First-principles data

DFT-PBEsol gives F3 Pd4 S5 (Imm2, No. 44) a mean density of states in a window of roughly ±0.4 eV centred on EF of 0.538 states/eV per atom. DFT-PBE predicts that the Ag-Cu-Al compound Ag3CuAl8 (C222, No. 21) (remark: doubtful) has a mean density of states in a window of roughly ±0.4 eV centred on EF of 0.325 states/eV per atom. DFT-PBEsol predicts that magnesium cadmium tungsten oxide (MgCdW2O6) (Pmn2_1, No. 31) (-3.6% biaxial strain in the (010) plane) (remark: doubtful: the average over energy may be far from the value at the Fermi level itself, and can even change the other way) has a mean density of states in a window of roughly ±0.4 eV centred on EF of 0.359 states/eV per atom. DFT-PBE gives hafnium titanium silicide (HfTi7Si8) (Pm, No. 6) a mean density of states in a window of roughly ±0.4 eV centred on EF of 0.392 states/eV per atom. RPBE gives rubidium silver copper bromide (RbAgCuBr4) (P4_2/mmc, No. 131) a mean density of states in a window of roughly ±0.4 eV centred on EF of 0.307 states/eV per atom. DFT-PBEsol gives titanium aluminum indium carbide (Ti6AlInC2) (Pmma, No. 51) (-1.5% biaxial strain in the (100) plane) a mean density of states in a window of roughly ±0.4 eV centred on EF of 0.648 states/eV per atom, an energy relative to the unstrained structure of 8.399 meV/atom and a direction-averaged in-plane stress σip (positive for tension) of -5.240 GPa. DFT-PBE predicts that Ti3C2Ge (P63/mmc) (+2.4% biaxial strain in the (0001) plane, other dimensions held) has a mean density of states in a window of roughly ±0.4 eV centred on EF of 0.337 states/eV per atom, an energy relative to the unstrained structure of 18.45 meV/atom and a direction-averaged in-plane stress σip (positive for tension) of 9.588 GPa. DFT-PBEsol predicts that the Ru-Cu-Al compound Ru2Cu5Al5 (R3, No. 146) has a mean density of states in a window of roughly ±0.4 eV centred on EF of 0.445 states/eV per atom. AM05 gives zirconium chromium nitride (Zr4Cr3N7) (C2/m, No. 12) a mean density of states in a window of roughly ±0.4 eV centred on EF of 0.362 states/eV per atom, a spin polarization P close to the Fermi level of 3.66 % and a highest spin moment of any atom of 2.242 Bohr magnetons. DFT-PBE predicts that the Cu-Al compound Cu2Al5 (P6_3/mmc, No. 194) has a mean density of states in a window of roughly ±0.4 eV centred on EF of 0.355 states/eV per atom. DFT-PBEsol gives C4 Ge2 Si3 Ta3 (P3m1, No. 156) (at 20 GPa) a mean density of states in a window of roughly ±0.4 eV centred on EF of 0.368 states/eV per atom. DFT (LDA) gives HfZr2TaO8 (P-4m2) (-3% biaxial strain in the (100) plane, other dimensions held) (remark: doubtful) a mean density of states in a window of roughly ±0.4 eV centred on EF of 0.299 states/eV per atom. DFT-PBEsol gives the Ru-Cu-Al compound RuCu2Al6 (Fmmm, No. 69) (remark: doubtful) a mean density of states in a window of roughly ±0.4 eV centred on EF of 0.449 states/eV per atom. PBE+D4 predicts that Zn6Sb3BrCl2 (P31m) has a mean density of states in a window of roughly ±0.4 eV centred on EF of 0.165 states/eV per atom. DFT-PBE gives Cd3 P1 Sb1 (Cmme, No. 67) a mean density of states in a window of roughly ±0.4 eV centred on EF of 0.298 states/eV per atom. DFT (LDA) predicts that manganese tetraboride (Immm, No. 71) (no spin) has a mean density of states in a window of roughly ±0.4 eV centred on EF of 0.296 states/eV per atom and an energy relative to the FM-initialized state of 17.50 meV per Mn atom.